Formula, Symmetry, Theory, Result, expt.
Al4HfC4, P-3m1, revTPSS, crystal density 5.29 g/cm³; DOS at E_F 0.14 per eV per atom, -
CuY2CsS4, Cmcm, r²SCAN+rVV10, crystal density 4.36 g/cm³; energy above the lowest-energy combination of other phases -16 meV per atom; E_coh 5.16 eV atom⁻¹, -
AlZnSr2, R3m, rev-vdW-DF2, crystal density 3.20 g/cm³; energy above the lowest-energy combination of other phases 49 meV per atom; DOS at E_F 1.09 per eV per atom, -
NbSe3, Cmcm, rev-vdW-DF2, crystal density 6.39 g/cm³; energy above the lowest-energy combination of other phases 51 meV per atom; DOS at E_F 0.42 per eV per atom, "NbSe3 (monoclinic, Pm): density = 6.406 g/cm³"
CdAg2SiTe3S, Cm, DFT (r2SCAN), crystal density 5.53 g/cm³; energy above the lowest-energy combination of other phases 60 meV per atom; E_coh 2.94 eV atom⁻¹, -
Tl2MnTh6, P-62m, DFT (r2SCAN), crystal density 11.73 g/cm³; energy above the lowest-energy combination of other phases 39 meV per atom; E_coh 4.86 eV atom⁻¹; DOS at E_F 0.94 per eV per atom, -
V2Ga4O9, P-3c1, r²SCAN+U, crystal density 5.89 g/cm³; energy above the lowest-energy combination of other phases 41 meV per atom, -
InPd6Mg, I4mm, DFT (r2SCAN), crystal density 10.35 g/cm³; energy above the lowest-energy combination of other phases 6 meV per atom; E_coh 4.07 eV atom⁻¹; DOS at E_F 0.76 per eV per atom, -
Sn4Au2Pt, R-3m, r²SCAN+rVV10, crystal density 11.12 g/cm³; energy above the lowest-energy combination of other phases 57 meV per atom; E_coh 4.16 eV atom⁻¹; DOS at E_F 0.40 per eV per atom, -
InSiSb, P-3m1, r²SCAN+rVV10, crystal density 4.99 g/cm³; energy above the lowest-energy combination of other phases 233 meV per atom; E_coh 3.32 eV atom⁻¹; DOS at E_F 0.09 per eV per atom, -
Au3Zr4, I4/mmm, DFT (r2SCAN), crystal density 11.08 g/cm³; energy above the lowest-energy combination of other phases 21 meV per atom; E_coh 5.23 eV atom⁻¹; DOS at E_F 0.45 per eV per atom, -
Ru3V2Mg, P-3m1, DFT (r2SCAN), crystal density 8.74 g/cm³; energy above the lowest-energy combination of other phases 32 meV per atom; E_coh 5.32 eV atom⁻¹; DOS at E_F 0.20 per eV per atom, -
Pb7Rh3, Im-3m, DFT (r2SCAN), crystal density 12.29 g/cm³; energy above the lowest-energy combination of other phases 6 meV per atom; E_coh 3.70 eV atom⁻¹; DOS at E_F 0.69 per eV per atom, -
Sn4PbTe5, I4/mmm, r²SCAN+rVV10, crystal density 6.75 g/cm³; energy above the lowest-energy combination of other phases 4 meV per atom; E_coh 3.24 eV atom⁻¹, -
Ni4Hf3Si4, Immm, DFT (r2SCAN), crystal density 9.65 g/cm³; energy above the lowest-energy combination of other phases -25 meV per atom; E_coh 6.01 eV atom⁻¹; DOS at E_F 0.22 per eV per atom, -
Y5S6, C2/m, DFT (r2SCAN), crystal density 4.21 g/cm³; energy above the lowest-energy combination of other phases -10 meV per atom; E_coh 5.85 eV atom⁻¹; DOS at E_F 0.37 per eV per atom, -